According to Kwant, on bands from HSE06 with spin-orbit coupling, In7GaSe8 (space group R3m) has a peak forward tunnelling current of 4 log₁₀ of A/cm², a tunnelling resistance at zero bias of -5.6 log₁₀ of Ω cm² and a tunnelling current at a reverse bias of 0.3 V of 5.6 log₁₀ of A/cm².
At the Kwant, on bands from HSE06 with spin-orbit coupling level, KBeSb (space group P63/mmc) (remark: or less, for an indirect gap, without phonons) shows a peak forward tunnelling current of -6 log₁₀ of A/cm² and a tunnelling current at a reverse bias of 0.3 V of -6 log₁₀ of A/cm².